Computed values

Formula, Space group, Case, Functional, Remark, Result
Si5Ge6C, P3m1, -1.5% uniaxial strain along [0001], DFT-PBEsol, -, strain energy per atom 2.525 meV per atom; uniaxial stress σ (positive in tension) -2.657 GPa
Sr2Si3, Cmcm, -2.4% biaxial strain in the (001) plane, PET-OMat-S (machine-learned potential), -, strain energy per atom 5.148 meV per atom; ⟨σ∥⟩ (tension positive) -1.425 GPa
Ni2In3, P-3m1, "+2.4% uniaxial strain along [0001], other dimensions held", SG4, doubtful, strain energy per atom 6.110 meV per atom
Cd5Zn2Se3Te4, R3m, +1.12% shear strain between [1-100] and [11-20], MACE-MPA-0 (machine-learned potential), -, strain energy per atom 0.209 meV per atom; σ_shear 0.187 GPa